orthorhombic bismuth niobium oxide (Bi3NbO7) (C222_1, no. 20); mBEEF (remark: doubtful); hole mass (harmonic mean over directions) 1.317 m_e
trigonal chromium indium oxide (CrInO4) (P-3m1, no. 164), with the lattice vectors of MoInO4; HSE06 (remark: doubtful); hole mass (harmonic mean over directions) 4.146 m_e
CuAlTe2 (I-42d); GLLB-SC; hole mass (harmonic mean over directions) 0.364 m_e
BaSrGe2Se4 (P2/m); optB88-vdW; hole mass (harmonic mean over directions) 0.534 m_e